Computed values

Formula; Space group; Case; Theory; Remark; Result; observed
strontium tungstate; Cmc21; (110) surface, t_film = 3.7 Å; DFT-r2SCAN; -; theoretical lowest direct bandgap 5.369 eV; -
FeCo3Rh4As8; Cm; -; DFT-PBEsol; -; average volume per atom 14.1 Å3/atom; -
In3GaAl3P7; Cm; neutral P vacancy (VP) (site 3 of 7), 42 atoms per supercell, pure elements as reference; DFT-r2SCAN; -; energy of formation 4.21 eV; -
TaNb2Mo2Si10; Fmmm; -; DFT-HSE06; doubtful: it includes the strain energy of another functional's geometry; heat of formation -0.49 eV atom⁻¹; -
AgGa3Al; P63mc; (10-10) surface, t_film = 5.1 Å; DFT-r2SCAN; doubtful; density of electronic states g(E) within roughly 0.2 eV on either side of the Fermi level 0.344 states/eV per atom; -
Hf2ZrSn2S10; Cm; -; r²SCAN+rVV10; -; heat of formation -1.32 eV atom⁻¹; -
Cu3Sn2Bi; P63/mmc; (10-10) surface, t_film = 3.6 Å; r²SCAN+SOC; doubtful: it includes the strain energy of another functional's geometry; γ_surf 0.51 J/m2; -
CaPbGeO4; Fdd2; -; DFT-PBEsol; -; incompressibility 85 GPa; -
chalcopyrite copper gallium telluride; -; substitutional Bi on the Ga site (BiGa), 1 of 8 replaced; DFT-HSE06; -; "theoretical largest E_g near the Fermi energy 0.933 eV; theoretical energy gap between occupied and unoccupied states 0.933 eV"; undoped CuGaTe2 (chalcopyrite, I-42d): band gap = 1.24 eV
CoNi2Zn; R-3m; (11-20) surface, 7.5 Å film; vdW-DF2; doubtful: it includes the strain energy of another functional's geometry; γ_surf 1.17 J/m2; -
Ta3W2Mo; P3m1; (11-20) surface, t_film = 4.6 Å; EAM (force field); -; γ_surf 2.21 J/m2; -
In3AlP2Sb2; P1; substitutional Si on the Al site (SiAl) (next to 3 P and 1 Sb), 1 of 4 replaced; DFT-PBEsol; doubtful: it includes the strain energy of another functional's geometry; substitutional energy 1.34 eV; -